Calculated properties

Q: What does r2SCAN meta-GGA give for the Zr_i defect in monoclinic zirconia (space group P21/c) (lowest formation energy configuration for each q) (remark: a doubtful state; not checked against measurements)?
A: The ε(+4/+3) − Ev is 2.19 eV, the dε(+4/+3)/dP, referenced to the VBM is -9 meV/GPa and the d[EC − ε(+4/+3)]/dP is 10 meV/GPa.

Task: estimate the HSEsol result for the Li_Zn defect in IGZO (InGaZnO4) (space group P2/m) (ordered cation distribution, stable (not metastable) configuration for each charge state) (remark: not checked against measurements).
Answer: ε(0/-1) − Ev 0.50 eV, dε(0/-1)/dP, referenced to the VBM -17 meV/GPa and d[EC − ε(0/-1)]/dP 40 meV/GPa

Q: What does DD-r2SCAN give for Al on Hf's site next to N on O's site in HfZrO4 (space group Pc) (an ordered alloy, in its lowest form at each charge) (remark: the pair may not be bound; its two charges lie on unlike sites or axes; not checked against measurements)?
A: The ε(+1/-2) − Ev is 2.80 eV, the dε(+1/-2)/dP, referenced to the VBM is -2 meV/GPa and the d[EC − ε(+1/-2)]/dP is 16 meV/GPa.

Q: What does HSE06 hybrid DFT give for As_In in free-standing monolayer InSe (remark: such values missed their lab check)?
A: The ε(+2/+1) − Ev is 0.19 eV, the Ec − ε(+2/+1) is 2.08 eV, the (+2/+1) charge transition level relative to the vacuum level is -6.24 eV, the ε(+1/0) − Ev is 0.70 eV, the Ec − ε(+1/0) is 1.57 eV and the (+1/0) charge transition level relative to the vacuum level is -5.74 eV.

Task: estimate the DD-r2SCAN result for the C_O defect in alpha-quartz silica (N↑ − N↓ equivalent to 1 μB at q = -1 and 0 μB at q = -2).
Answer: ε(-1/-2) − Ev 7.74 eV and Ec − ε(-1/-2) 2.84 eV

Q: What does dielectric-dependent range-separated hybrid r2SCAN give for the W_S + V_S pair on opposite faces of a free-standing 2H-WS2 monolayer (remark: such values missed their lab check)?
A: The ε(+2/+1) − Ev is -0.17 eV, the Ec − ε(+2/+1) is 3.10 eV, the (+2/+1) charge transition level relative to the vacuum level is -6.60 eV, the ε(+1/0) − Ev is 0.91 eV, the Ec − ε(+1/0) is 2.02 eV and the (+1/0) charge transition level relative to the vacuum level is -5.53 eV.

Q: What does r2SCAN with HSE06 band edges + a polaron self-interaction correction give for the Al_i defect in tetragonal lead titanate (remark: a lower state may be missing; the host's gap is unsure)?
A: The ε(+3/+2) − Ev is 2.75 eV and the Ec − ε(+3/+2) is 0.30 eV.

Task: estimate the G0W0@r2SCAN + r2SCAN+rVV10 relaxation energies result for the In_B defect in h-boron nitride (space group P63/mmc) (remark: the host's gap may be too narrow; not converged with the cell's size; not checked against measurements).
Answer: ε(+1/0) − Ev 0.89 eV

Q: What does dielectric-dependent range-separated hybrid r2SCAN give for Sn on Mo's site in free-standing monolayer 2H-MoSe2 (remark: such values missed their lab check)?
A: The ε(-1/-2) − Ev is 2.11 eV, the Ec − ε(-1/-2) is 0.32 eV and the (-1/-2) charge transition level relative to the vacuum level is -3.87 eV.

Q: What does DD-RSH-CAM give for the Y_C defect in cubic diamond (carbon) (remark: not converged with the cell's size; this method missed its lab check)?
A: The ε(+1/0) − Ev is 1.21 eV, the Ec − ε(+1/0) is 4.35 eV, the ε(0/-1) − Ev is 2.55 eV and the Ec − ε(0/-1) is 3.00 eV.

Task: estimate the G0W0@r2SCAN + r2SCAN relaxation energies result for interstitial Si in rutile MgF2 (space group P42/mnm) (remark: a lower state may be missing; the host's gap may be too narrow; not converged with the cell's size; not checked against measurements).
Answer: ε(+1/0) − Ev 8.85 eV, ε(0/-1) − Ev 10.23 eV and ε(-1/-2) − Ev 10.97 eV

Task: estimate the PBEsol on r2SCAN geometries result for a single interstitial Na atom in a-Si4O5N2 (mean over the most stable site of each cell) (remark: not checked against measurements; a learned potential made the glass; charge or spin leaves the guest in some cells).
Answer: ε(+1/0) − Ev 2.76 eV

Task: estimate the rev-vdW-DF2 result for V_S–P_S vacancy–substitution complex, coplanar, in isolated monolayer 2H-MoS2 (remark: such values missed their lab check).
Answer: ε(+1/0) − Ev -0.26 eV, Ec − ε(+1/0) 1.98 eV, (+1/0) charge transition level relative to the vacuum level -6.42 eV, ε(0/-1) − Ev 0.61 eV, Ec − ε(0/-1) 1.12 eV and (0/-1) charge transition level relative to the vacuum level -5.55 eV

Q: What does r2SCAN with HSE06 band edges give for interstitial K in hexagonal La2O3 (space group P-3m1) (remark: a lower state may be missing; r2SCAN misplaces the host's 4f levels; the host's gap may be too narrow)?
A: The ε(+1/0) − Ev is 4.96 eV and the Ec − ε(+1/0) is 0.32 eV.

Q: What does r2SCAN meta-GGA give for As on N's site in β-Si3N4 (space group P63/m) (on the N site with 3 Si neighbours at a mean 1.74 Å, net spin 0 μB at charge -2 and 1 μB at charge -3) (remark: it has rearranged away from the named sites; one charge is never the lowest (negative U); this method missed its lab check)?
A: The ε(-2/-3) − Ev is 4.50 eV and the Ec − ε(-2/-3) is 0.49 eV.

Q: What does r2SCAN with HSE06 band edges + a polaron self-interaction correction give for Pd on Ga's site in zinc-blende GaAs (space group F-43m) (remark: spin-orbit coupling matters here, and is left out; may be too deep; less sure for a partly filled d or f shell; a lower state may be missing)?
A: The ε(0/-1) − Ev is 0.71 eV and the Ec − ε(0/-1) is 0.65 eV.

Q: What does r2SCAN meta-GGA give for the Ta_Ga defect in wurtzite gallium nitride (N↑ − N↓ equivalent to 0 μB at q = +2 and 1 μB at q = +1) (remark: one charge would lose its carrier to a band; this method missed its lab check)?
A: The ε(+2/+1) − Ev is 2.46 eV and the Ec − ε(+2/+1) is -0.10 eV.

Task: estimate the HSE06 hybrid DFT result for the H_i-C_O associate in ferroelectric orthorhombic hafnium oxide (lowest formation energy configuration for each q) (remark: not checked against measurements).
Answer: ε(-1/-3) − Ev 4.95 eV, dε(-1/-3)/dP, referenced to the VBM 15 meV/GPa and d[EC − ε(-1/-3)]/dP -7 meV/GPa

Q: What does rev-vdW-DF2 give for In substituting for Sn in free-standing monolayer 1T-SnS2 (remark: such values missed their lab check)?
A: The ε(+1/-1) − Ev is 0.44 eV, the Ec − ε(+1/-1) is 1.05 eV and the (+1/-1) charge transition level relative to the vacuum level is -6.51 eV.

Task: estimate the HISS result for the Zn_i defect in silicon-I (N↑ − N↓ equivalent to 0 μB at q = +2 and 1 μB at q = +1) (remark: this method missed its lab check).
Answer: ε(+2/+1) − Ev 0.53 eV and Ec − ε(+2/+1) 0.89 eV

Task: estimate the r2SCAN+rVV10+SOC result for the Ti_W-V_Se defect pair in a free-standing 2H-WSe2 monolayer (remark: such values missed their lab check).
Answer: ε(0/-1) − Ev 0.45 eV, Ec − ε(0/-1) 0.96 eV, (0/-1) charge transition level relative to the vacuum level -4.64 eV, ε(-1/-2) − Ev 1.21 eV, Ec − ε(-1/-2) 0.20 eV and (-1/-2) charge transition level relative to the vacuum level -3.88 eV

Task: estimate the G0W0@r2SCAN + r2SCAN relaxation energies result for P on C's site in B4C (space group Cm) (on the 2a site with 6 B neighbours at a mean 1.74 Å) (remark: the host's gap may be too narrow; not converged with the cell's size; not checked against measurements).
Answer: ε(+1/-1) − Ev 3.11 eV

Q: What does HSE06 + a hydrogenic model with r2SCAN's band mass give for interstitial Cu in zinc-blende BP (space group F-43m) (remark: a lower state may be missing; less sure for a partly filled d or f shell; this method missed its lab check)?
A: The ε(+1/0) − Ev is 1.91 eV and the Ec − ε(+1/0) is 0.06 eV.

Q: What does HSE06 hybrid DFT give for the in-layer B interstitial defect in free-standing ML 2H-MoTe2 (remark: such values missed their lab check)?
A: The ε(+1/0) − Ev is 0.62 eV, the Ec − ε(+1/0) is 0.95 eV, the (+1/0) charge transition level relative to the vacuum level is -4.60 eV, the ε(0/-1) − Ev is 1.06 eV, the Ec − ε(0/-1) is 0.51 eV and the (0/-1) charge transition level relative to the vacuum level is -4.16 eV.

Task: estimate the DD-r2SCAN result for the O_i defect in cubic indium oxide (lowest formation energy configuration for each q) (remark: not checked against measurements).
Answer: ε(+2/+1) − Ev 0.91 eV, dε(+2/+1)/dP, referenced to the VBM -10 meV/GPa and d[EC − ε(+2/+1)]/dP 45 meV/GPa

Task: estimate the rev-vdW-DF2 result for Y substituting for Hf in free-standing monolayer 1T-HfS2 (remark: depends on the cell's size; such values missed their lab check).
Answer: ε(+1/0) − Ev -0.83 eV, Ec − ε(+1/0) 2.05 eV and (+1/0) charge transition level relative to the vacuum level -7.35 eV

Q: What does r2SCAN with HSE06 band edges + a polaron self-interaction correction give for Ge on Ti's site in rutile TiO2 (space group P42/mnm) (remark: a charge may not be stable; the host's gap is unsure)?
A: The ε(+1/0) − Ev is 0.11 eV and the Ec − ε(+1/0) is 3.27 eV.

Task: estimate the HSE06 hybrid DFT result for the Ni_i defect in 4H-silicon carbide (lowest formation energy configuration for each q) (remark: not checked against measurements).
Answer: ε(+1/0) − Ev 0.69 eV, dε(+1/0)/dP, referenced to the VBM -7 meV/GPa and d[EC − ε(+1/0)]/dP 9 meV/GPa

Q: What does HSE06 hybrid DFT give for the Ge_Ga defect in CuAu-I AlAs2Ga (ordered alloy) (remark: not converged with the cell's size; this method missed its lab check)?
A: The ε(+1/0) − Ev is 1.67 eV and the Ec − ε(+1/0) is 0.18 eV.

Q: What does DD-RSH-CAM give for the Mo_i defect in cubic gallium antimonide (remark: an unsure finite-size correction; a lower state may be missing; spin-orbit coupling matters here, and is left out; less sure for a partly filled d or f shell; a charge may not be stable; this method missed its lab check)?
A: The ε(+2/+1) − Ev is 0.10 eV and the Ec − ε(+2/+1) is 0.92 eV.

Q: What does HSE06 + a hydrogenic model with r2SCAN's band mass give for the Na_i defect in tetragonal germanium dioxide (remark: a lower state may be missing; the host's gap may be too narrow; this method missed its lab check)?
A: The ε(+1/0) − Ev is 3.78 eV and the Ec − ε(+1/0) is 0.02 eV.

Task: estimate the DD-RSH-CAM result for the Mn_i defect in rock-salt magnesium oxide (remark: a lower state may be missing; less sure for a partly filled d or f shell; the host's gap may be too wide; this method missed its lab check).
Answer: ε(+3/+2) − Ev 2.79 eV, Ec − ε(+3/+2) 5.74 eV, ε(+2/+1) − Ev 5.57 eV, Ec − ε(+2/+1) 2.95 eV, ε(+1/0) − Ev 7.53 eV and Ec − ε(+1/0) 1.00 eV